Q: What does r²SCAN give for an O atom (bonded to 1 In, 2 Ga and 1 Zn; to 1 In, 1 Ga and 1 Zn without the defect; 2.47 Å from the defect) at interstitial H (charge -1; as H on metal; nearest metals In at 1.8 Å, Ga at 2.1 Å, Ga at 2.6 Å, Ga at 2.8 Å and Ga at 2.8 Å) in amorphous InGaZnO4 (cooled at 3 K/ps) (remark: such values missed their lab check; a learned potential made the glass; usually not the lowest form at this charge; includes a lasting rearrangement of the glass)?
A: The ¹⁷O quadrupole coupling C_Q (eQV_zz/h) is 1.80 MHz and the quadrupolar asymmetry is 0.75.